{"formula": "gaseous Mn(NH2)(CO)3⁺", "case": "sextet, cation of: amidotricarbonylmanganese", "xc": "ωB97X-D3(BJ)", "remark": "a ground state's spin is unsure", "q_Hirshfeld(Mn) [e]": 0.44, "Hirshfeld charge of the amido ligand [e]": -0.14, "least positive Hirshfeld partial charge among the CO ligands [e]": 0.22, "highest Hirshfeld charge on any carbonyl ligand [e]": 0.24, "Hirshfeld atomic spin population of manganese": 4.46, "Hirshfeld spin density on the amido ligand": 0.27}